Calculated properties

Task: estimate the BEEF-vdW on rescaled rev-vdW-DF2 geometries result for Ga substituting for one Ni atom at a depth of 4.3 Å in Al-terminated NiAl(100) (remark: the same calculation in rev-vdW-DF2 missed its lab check on pure metals; the clean slab may be magnetic; run without spin, though it may be magnetic).
Answer: substitution energy (Ga taken from gaseous GaH3 minus 3/2 H2, Ni returned to ferromagnetic solid Ni) 0.63 eV

Q: What does r2SCAN+rVV10 on rescaled rev-vdW-DF2 geometries give for Ir in place of one Si atom 0.4 Å below the Si-terminated TaSi2(10-12) surface (remark: the same calculation in rev-vdW-DF2 missed its lab check on pure metals)?
A: The substitution energy (Ir taken from solid Ir, Si returned to solid Si) is 1.05 eV and the segregation energy (from the like site 4.2 Å deep, negative if this site is favored) is -0.29 eV.

Task: estimate the rev-vdW-DF2 result for H substituted for one Mo atom 4.6 Å beneath the Mo/Si-terminated tetragonal MoSi₂(110) surface (H sits at the side of the vacancy, whose formation is included) (remark: this method missed its lab check on pure metals).
Answer: substitution energy (H taken from gaseous ½ H2, Mo returned to solid Mo) 4.13 eV

Task: estimate the rev-vdW-DF2 result for In substituting for one N atom 0.8 Å below the N-terminated (101̄1) surface of TaN in the ε phase (In relaxes off the site) (remark: this method missed its lab check on pure metals).
Answer: substitution energy (In taken from gaseous InH3 minus 3/2 H2, N returned to gaseous NH3 minus 3/2 H2) -0.55 eV